DFT results

compound, symmetry, theory, remark, result
Hf2ZrNb6Mo3, Cmmm, hybrid DFT (HSE06), -, theoretical band gap 0.00 eV
Mg4SnS3Se2, Imm2, DFT (PBEsol), -, elastic Debye temperature 389.9 K; hole mass (harmonic mean over directions) 0.258 m_e
InAl6N7, R3m, DFT (PBEsol), without LO-TO splitting, highest zone-center phonon 857 cm⁻¹
ScZr3, P-6m2, PET-OMat-S (machine-learned potential), -, shear modulus (Hill average) 40.22 GPa; Young's modulus (Hill average) 103.1 GPa; elastic constant C11 134.3 GPa; elastic constant C12 48.64 GPa; elastic constant C13 48.66 GPa; elastic constant C33 150.9 GPa
CsAlTe2, Ama2, hybrid DFT (HSE06), -, theoretical band gap 2.74 eV
BaCuScSe3, P2_1/m, DFT (PBEsol), doubtful: the gap is so narrow that the bands may be inverted, hole mass (harmonic mean over directions) 0.573 m_e
ordered Zn0.2Hg0.8S0.2Te0.8, Imm2, PET-MAD-S 1.6 (machine-learned potential), -, lowest optical phonon at the zone centre (negative if imaginary) 13.80 cm⁻¹
ordered In0.75Ga0.25Te0.25S0.75, Pm, DFT (PBEsol), -, lowest optical phonon at the zone centre (negative if imaginary) 38.73 cm⁻¹
V4CN, P-3m1, DFT (PBEsol), -, lowest optical phonon at the zone centre (negative if imaginary) 102.4 cm⁻¹; resistivity from phonons at 300 K (in the basal plane) 19.57 μΩ cm; resistivity from phonons at 300 K (along c) 17.41 μΩ cm; electron-phonon coupling constant λ 0.313; electrons' mean free path at 300 K 6.460 nm
ordered Cs0.5Na0.5MgSb, P4mm, DFT (LDA), -, theoretical band gap 0.70 eV
AuIn5, P4/mmm, DFT (r2SCAN), -, volume 24.4 Å³ per atom
InGa5BN7, R3m, PET-OMAD-S (machine-learned potential), -, formation energy -0.41 eV per atom